When NiPo2 in P-3m1, No. 164 is calculated with r2SCAN, the net magnetic moment μ is 0.00 μB/atom.

We ran r2SCAN+rVV10 on IrPd3KTe5 in R3m, No. 160 and found that its net magnetic moment μ is 0.00 μB/atom.

We ran r2SCAN on LiNaSO4 in Pnma, No. 62 and found that its net magnetic moment μ is 0.00 μB/atom.

We ran r2SCAN+rVV10 on La3Ca2Ge3 in P63/mcm, No. 193 and found that its net magnetic moment μ is 0.12 μB/atom.

We ran r2SCAN on SrMg3Si in P4/nmm and found that its net magnetic moment μ is 0.00 μB/atom.

We ran r2SCAN on Sc4O4(OH)3F in Cm and found that its net magnetic moment μ is 0.00 μB/atom.

When Ta2BaSe4 in Imm2, No. 44 is calculated with r2SCAN, the net magnetic moment μ is 0.00 μB/atom.

We ran HSE06 on CdSbS2Cl in Pnma, No. 62 and found that its net magnetic moment μ is 0.00 μB/atom.